Calculated properties

Compound  Case  Theory  Remark  ¹¹⁵In quadrupolar coupling constant C_Q [MHz]
a-InGaZnO₄ obtained at a quenching rate of 270 K ps⁻¹  In atom (bonded to 6 O; 3.74 Å from the defect) at interstitial H (charge -1; as H on metal; nearest metals Ga at 1.6 Å, Zn at 3.0 Å, In at 3.0 Å, Zn at 3.1 Å and Ga at 3.2 Å)  LAK on r2SCAN geometries  such values missed their lab check, which had only other elements; a learned potential made the glass; usually not the lowest form at this charge; includes a lasting rearrangement of the glass  -304